Within r2SCAN+rVV10, CH6ClNO (space group Pbcm) is found to have an electric field gradient V_zz at C of 4.04 ×10²¹ V/m², an EFG asymmetry (C) of 0.03, an electric field gradient V_zz at O of 25.1 ×10²¹ V/m², an EFG asymmetry (O) of 0.80, a magnitude of the O quadrupole coupling constant of 15.5 MHz and a frequency of the uppermost O NQR line of 4.24 MHz.